At the r2SCAN meta-GGA level, V2Ta Laves phase (Fd-3m) (at a temperature of 600 K) shows a frequency below which heat is carried (50%) of 73 cm-1 and a frequency below which heat is carried (90%) of 207 cm-1.
According to r2SCAN meta-GGA, ZnCu2SiSe4 (Pmn2_1) (at a temperature of 600 K) has a frequency below which heat is carried (50%) of 31 cm-1 and a frequency below which heat is carried (90%) of 61 cm-1.
According to r2SCAN meta-GGA, Al3GaN4 (Pm) (at a temperature of 300 K) has a frequency below which heat is carried (50%) of 108 cm-1 and a frequency below which heat is carried (90%) of 311 cm-1.
At the r2SCAN+U level, La2CoMnO6 (R-3) (at 600 K) shows a frequency below which heat is carried (50%) of 109 cm-1 and a frequency below which heat is carried (90%) of 478 cm-1.
At the r2SCAN+rVV10 level, In3CuSb2Te2 (P-4m2) (at a temperature of 300 K) shows a frequency below which heat is carried (50%) of 30 cm-1 and a frequency below which heat is carried (90%) of 64 cm-1.
At the r2SCAN meta-GGA level, Ho2Na2B2TeO10 (P2_1/c) (at a temperature of 600 K) shows a frequency below which heat is carried (50%) of 56 cm-1 and a frequency below which heat is carried (90%) of 297 cm-1.
According to r2SCAN meta-GGA, AlInMgS4 (I-4) (at a temperature of 300 K) has a frequency below which heat is carried (50%) of 39 cm-1 and a frequency below which heat is carried (90%) of 71 cm-1.
At the r2SCAN meta-GGA level, V3AsTe3 (P6_3/m) (at a temperature of 600 K) shows a frequency below which heat is carried (50%) of 36 cm-1 and a frequency below which heat is carried (90%) of 101 cm-1.
At the r2SCAN+U level, gaspéite (NiCO3) (at a temperature of 600 K) shows a frequency below which heat is carried (50%) of 118 cm-1 and a frequency below which heat is carried (90%) of 259 cm-1.
According to r2SCAN+rVV10, Ca2SrSb2 (P-3m1) (at a temperature of 300 K) has a frequency below which heat is carried (50%) of 47 cm-1 and a frequency below which heat is carried (90%) of 84 cm-1.
At the r2SCAN meta-GGA level, SnF4 (I4_1/a) (at a temperature of 600 K) shows a frequency below which heat is carried (50%) of 50 cm-1 and a frequency below which heat is carried (90%) of 194 cm-1.
At the r2SCAN+U level, HfMn3Ba4O12 (R-3m) (at a temperature of 600 K) shows a frequency below which heat is carried (50%) of 59 cm-1 and a frequency below which heat is carried (90%) of 282 cm-1.
According to r2SCAN meta-GGA, columbite-type Nb2CaO6 (at a temperature of 300 K) has a frequency below which heat is carried (50%) of 67 cm-1 and a frequency below which heat is carried (90%) of 228 cm-1.
At the r2SCAN meta-GGA level, Cu2Mg2Ba3P4 (P-3m1) (at a temperature of 300 K) shows a frequency below which heat is carried (50%) of 64 cm-1 and a frequency below which heat is carried (90%) of 202 cm-1.
At the r2SCAN meta-GGA level, MnNd2BaS5 (I4/mcm) (at a temperature of 300 K) shows a frequency below which heat is carried (50%) of 40 cm-1 and a frequency below which heat is carried (90%) of 141 cm-1.
At the r2SCAN meta-GGA level, VCrS3 (P2_1/m) (at a temperature of 600 K) shows a frequency below which heat is carried (50%) of 73 cm-1 and a frequency below which heat is carried (90%) of 177 cm-1.